Simulation summary

DD-RSH-CAM predicts that Pd_Ge in zincblende GeSi (space group F-43m, cubic) (remark: unreliable, as a larger cell changes the relaxation energy greatly) has a ⟨ħω⟩ (h⁺ capture, initial q = -1) of 33 meV.
DD-RSH-CAM gives Ag_Si in Si-I (remark: unreliable, as a larger cell changes the relaxation energy greatly) an average phonon energy for electron capture in charge state +1 of 38 meV.